DFT results

| crystal | symmetry | system | functional | distance from the H atom to its nearest neighbour, S (charge +1) [Å] |
|---|---|---|---|---|
| zinc-blende CdS | F-43m | interstitial H | HSE06 | 1.33 |